Calculated properties

parallel bilayer of GaSe-type InS on SnSe2 with its upper layer shifted 5/6 of the cell's long diagonal from AbC CaaC stacking, letters read from the bottom, capitals for anions, all layers strained to one lattice, AbC AbbA stacking at 1/3 by r2SCAN+rVV10 (remark: not checked against measurements) -> energy relative to AbC AbbA stacking 50.83 meV per unit cell, vertical distance between the nearest atomic planes of adjacent layers 3.509 Å, potential step ΔV (upper minus lower vacuum) 3.4 mV
bilayer of GaSe-type Ga2SSe (Se-Ga-Ga-S from the bottom) on PtSe2 in AbC CaaC stacking, stacking listed bottom to top, anions in uppercase, layers strained to a common in-plane lattice constant by HSE06-D3(BJ) on r2SCAN+rVV10 geometries (remark: not checked against measurements; sensitive to the layer spacing, which this method didn't relax) -> energy relative to AbC AbbA stacking 127.48 meV per unit cell